ωB97X-D3(BJ) gives gaseous BiH2⁺ (singlet, cation of: bismuth dihydride) a central atom–ligand distance d(Bi–H) of 1.771 Å and a θ(H–Bi–H) of 90 degrees.
PBE0-D3(BJ) gives gaseous BiH2(vinyl) a Bi-H bond length (central atom to ligand) of 1.790 Å, a Bi-C bond length (central atom to ligand) of 2.228 Å, an IAO atomic charge at the Bi center of 0.44 e and a Q_Bader of the central Bi of 0.91 e.
PBE0-D3(BJ) predicts that gaseous BiH (remark: spin-orbit coupling is treated only roughly) has a Bi-H bond length (central atom to ligand) of 1.792 Å, an IAO atomic charge at the Bi center of 0.09 e and a Q_Bader of the central Bi of 0.29 e.